Simulation summary

[LDA] BaAu2 (space group P6/mmm), (11-20) surface, 12.0 Å film (remark: doubtful: it includes the strain energy of another functional's geometry): specific surface energy = 0.84 J/m²
[r²SCAN] CsFe2As2(101) surface (space group I4/mmm, no. 139), 3.6 Å thin film (remark: doubtful: it includes the strain energy of another functional's geometry): specific surface energy = 0.65 J/m²
[vdW-DF2] MgPb(100) surface (space group C2/m, no. 12), 5.5 Å thin film (remark: doubtful: it includes the strain energy of another functional's geometry): specific surface energy = 0.26 J/m²
[r²SCAN] zinc-blende GaN (space group F-43m), (110) surface, 6.4 Å film (remark: doubtful: it includes the strain energy of another functional's geometry): specific surface energy = 1.95 J/m²
[WC] ZrTaMo (space group Cmmm), (010) surface, 6.9 Å film (remark: doubtful: it includes the strain energy of another functional's geometry): specific surface energy = 2.01 J/m²
[rev-vdW-DF2] Cu3Au-type ScPt3(111) surface, 9.2 Å thin film (remark: doubtful: it includes the strain energy of another functional's geometry): specific surface energy = 2.14 J/m²
[PBEsol] β-Ga2O3 (space group C2/m), (001) surface, 16.9 Å film: specific surface energy = 1.24 J/m²
[r²SCAN] MgCdS2 (space group R3m), (11-20) surface, 6.1 Å film: specific surface energy = 0.59 J/m²
[r²SCAN] ZrTiNbN3(11-20) surface (space group P3m1, no. 156), 7.7 Å thin film (remark: doubtful: it includes the strain energy of another functional's geometry): specific surface energy = 2.61 J/m²
[r²SCAN] Ir3Rh(010) surface (space group C2/m, no. 12), 8.1 Å thin film (remark: doubtful: it includes the strain energy of another functional's geometry): specific surface energy = 3.04 J/m²
[PBE] orthorhombic PtSi (space group Pnma), (001) surface, 6.0 Å film: specific surface energy = 1.41 J/m²
[PBE] CoWP (space group Pnma), (010) surface, 7.5 Å film: specific surface energy = 2.49 J/m²
[PET-OMAD-S (machine-learned potential)] PtSeTe (space group P3m1), (11-20) surface, 9.8 Å film: specific surface energy = 0.97 J/m²
[PET-OMat-S (machine-learned potential)] ZnBi2O6(001) surface (space group P4_2/mnm, no. 136), 19.9 Å thin film: specific surface energy = 1.49 J/m²
[PBEsol] Ti2VC3(001) surface (space group Immm, no. 71), 4.5 Å thin film: specific surface energy = 3.82 J/m²
[PBE] zinc-blende GaSb(110) surface, 13.2 Å thin film: specific surface energy = 0.46 J/m²
[r²SCAN] ZnInAlO4 (space group R3m), (11-20) surface, 6.6 Å film: specific surface energy = 1.27 J/m²
[PET-OMat-S (machine-learned potential)] GaAlN2(11-20) surface (space group P3m1, no. 156), 9.5 Å thin film: specific surface energy = 1.95 J/m²
[SevenNet-0 (machine-learned potential)] CsRbO2(100) surface (space group Imm2, no. 44), 10.5 Å thin film: specific surface energy = 0.30 J/m²
[TPSS] rock-salt AgCl (space group Fm-3m), (001) surface, 8.2 Å film (remark: doubtful: it includes the strain energy of another functional's geometry): specific surface energy = 0.11 J/m²
[PBEsol] PtVSi(10-10) surface (space group P6_3/mmc, no. 194), 3.6 Å thin film: specific surface energy = 2.08 J/m²
[PET-OMAD-S (machine-learned potential)] ScZrGa2Ge2 (space group Amm2), (010) surface, 3.9 Å film: specific surface energy = 1.30 J/m²
[PBEsol] HfZr4O10 (space group I4/m), (101) surface, 8.5 Å film: specific surface energy = 1.18 J/m²
[LDA] NiGe(11-20) surface (space group R-3m, no. 166), 7.0 Å thin film: specific surface energy = 1.09 J/m²